formula  symmetry  method  formation energy [eV per atom]
Hf2Zr3S7Se3  Cm  rVV10  -1.58